Computed values

HSEsol predicts that PuOBr in No. 129 has a max. atomic spin moment ms of 4.330 μB. HSE06 predicts that CsRb3Gd4Se8 in R-3m has a max. atomic spin moment ms of 6.872 μB. r2SCAN predicts that Gd3AlO6 in No. 36 has a max. atomic spin moment ms of 6.920 μB. HISS gives the point defect Zr_Ac in AcScO3 in No. 74 (site fraction 1/8) (remark: doubtful: differences from other cells or methods may come from unequal k-meshes, smearings or other settings) a max. atomic spin moment ms of 0.511 μB. r2SCAN predicts that CrAs2 in No. 34 has a max. atomic spin moment ms of 2.621 μB. r2SCAN gives a slab cut parallel to the (11-20) plane of KIrF6 (thickness t ≈ 8 Å (ordered-cell indices)) a max. atomic spin moment ms of 1.339 μB. PBEsol predicts that YFe2O6 in P-31m has a max. atomic spin moment ms of 1.925 μB. HSE06 predicts that perovskite RbMnF3 (remark: not the ground state) has a max. atomic spin moment ms of 4.654 μB. PBEsol+U predicts that the (10-10) surface plane of CmCl3 in No. 176 (6.4 Å thick layer) has a max. atomic spin moment ms of 6.731 μB. MS-B86bl predicts that AgFeO2 in No. 15 has a max. atomic spin moment ms of 0.993 μB. r2SCAN+rVV10 gives the neutral point defect V_Cu in ordered Cs0.5Li0.5CuBr2 in No. 23 (32-site supercell) a max. atomic spin moment ms of 0.402 μB. r2SCAN gives a (100) film of Fe2O3 (about 10 Å thick, with V for the outermost Fe) a max. atomic spin moment ms of 3.801 μB. HSE06 gives the (11-20) surface plane of MgY2CoO6 in No. 148 (8.1 Å thick layer) a max. atomic spin moment ms of 2.325 μB. HSE06 gives Tl2VClF5 in No. 107 a max. atomic spin moment ms of 1.024 μB. B3PW91 gives the point defect Si_As in Ca3AsP2 in No. 189 (site fraction 1/6) a max. atomic spin moment ms of 0.113 μB. LDA predicts that Rb3CrH6 in No. 225 has a max. atomic spin moment ms of 2.872 μB. HSEsol predicts that hexagonal Ho2O3 (remark: not the ground state) has a max. atomic spin moment ms of 3.940 μB. HSE06 gives the (001) surface plane of K2VBr6 in No. 12 (5.9 Å thick layer) a max. atomic spin moment ms of 1.068 μB. r2SCAN predicts that the point defect As_Se in LiHSe in No. 9 (site fraction 1/24) (remark: doubtful: the result may have an error that comes from the set-up or the analysis) has a max. atomic spin moment ms of 0.101 μB. r2SCAN predicts that the (001) surface plane of Cs2IrOCl5 in No. 63 (4.3 Å thick layer) has a max. atomic spin moment ms of 0.775 μB. PBEsol gives the (010) surface plane of Na3SbCo2O6 in No. 12 (4.5 Å thick layer) a max. atomic spin moment ms of 2.284 μB. r2SCAN gives a (001) film of RbTiSe2 (about 8 Å thick (on the ordered crystal's own axes)) a max. atomic spin moment ms of 0.906 μB. OFR2 predicts that HfVO4 in No. 13 has a max. atomic spin moment ms of 0.945 μB. PBEsol gives a neutral Fr vacancy in FrCdCl3 in Pm-3m (40-atom cell) a max. atomic spin moment ms of 0.037 μB. r2SCAN+D3(BJ) gives a sheet of NpOI in P4/nmm (2 layers) a max. atomic spin moment ms of 3.358 μB. PBEsol predicts that the (001) surface plane of TiMnO4 in No. 13 (7.3 Å thick layer) (remark: not the ground state) has a max. atomic spin moment ms of 2.447 μB. PBEsol+SOC gives a neutral Ni-on-Nb antisite (site 2 of 2) in Nb3Ni5Sb5 in C2 (26-atom cell) a max. atomic spin moment ms of 0.353 μB and a max. abs. orbital moment on a single atom of 0.042 μB. r2SCAN+rVV10 gives Ca2Cr2O5 in Cm (remark: not the ground state) a max. atomic spin moment ms of 2.504 μB. PBEsol+SOC gives Cs2OsCl6 in No. 225 a max. atomic spin moment ms of 1.050 μB and a max. abs. orbital moment on a single atom of 0.356 μB. TASK gives MgMnC2O6 in R-3 a max. atomic spin moment ms of 4.672 μB. r2SCAN+D4 gives Li2CuO2 in No. 12 a max. atomic spin moment ms of 0.637 μB. In experiments on Li2CuO2 (Immm), the ordered moment is 0.92 μB (for Cu, very low temperature). PBEsol gives Ni2PtF8 in No. 12 (remark: not the ground state) a max. atomic spin moment ms of 1.637 μB.